Ba5Ga3Al2Sn [P-6m2]; r²SCAN; E_form -0.54 eV per atom
Na2Cu3Ge4O12 [P-1]; r²SCAN+U; E_form -1.63 eV per atom
SrEuAg2As2 [P-3m1]; r²SCAN; E_form -0.92 eV per atom
LaScPd [P4/nmm]; r²SCAN; E_form -0.62 eV per atom
Nb2MoMn [Pmma]; r²SCAN; E_form -0.02 eV per atom
Rb2ZrF6 [Cmcm]; r²SCAN; E_form -3.68 eV per atom
Li5TcO5 [C2/m]; r²SCAN; E_form -2.00 eV per atom
Cu5Zn [Cmmm]; r²SCAN; E_form -0.05 eV per atom
LaPt3Si [P4mm]; r²SCAN; E_form -1.18 eV per atom
C7H9FO2 [C2/c]; r²SCAN+rVV10; E_form -0.35 eV per atom
Ca2GeP2 [P2_1/c]; r²SCAN; E_form -0.97 eV per atom
AgMg(SO4)2 [C2/m]; r²SCAN; E_form -1.57 eV per atom
C13H18N2O [P2_1]; r²SCAN+rVV10; E_form -0.14 eV per atom
TiPd3In2 [P4/mmm]; r²SCAN; E_form -0.59 eV per atom
praseodymium diarsenide [P2_1/c]; r²SCAN; E_form -1.17 eV per atom
Na2NiO3 [Fddd]; r²SCAN+U; E_form -1.30 eV per atom
Hf4Ru3Rh [I4/mmm]; r²SCAN; E_form -0.86 eV per atom
PbPd2Pa2S6 [P-1]; r²SCAN; E_form -1.26 eV per atom
K6IBr3Cl2 [C2/m]; r²SCAN+rVV10; E_form -2.02 eV per atom
C16H12F2N2O [P-1]; r²SCAN+rVV10; E_form -0.17 eV per atom
DyCoIn5 [P4/mmm]; r²SCAN; E_form -0.31 eV per atom
Ca2PdZn2 [Immm]; r²SCAN; E_form -0.48 eV per atom
ordered BaPd3Sb0.5As0.5 [R-3m]; r²SCAN; E_form -0.71 eV per atom
Ba2SrAu [Cmcm]; r²SCAN; E_form -0.42 eV per atom
LaZnCl5 [C2/c]; r²SCAN+rVV10; E_form -2.12 eV per atom
Co4B2S6O25 [P-1]; r²SCAN+U; E_form -1.66 eV per atom
FrCuScF6 [Imma]; r²SCAN; E_form -3.20 eV per atom
La2CuGa3 [Fmmm]; r²SCAN; E_form -0.64 eV per atom
Sr3AgAu3 [C2/m]; r²SCAN; E_form -0.70 eV per atom
La2Mg4FeCu [Amm2]; r²SCAN; E_form -0.03 eV per atom
Eu2MgNpO6 [C2/m]; r²SCAN+U; E_form -3.26 eV per atom
Mg2CdIO6 [R3]; r²SCAN; E_form -1.55 eV per atom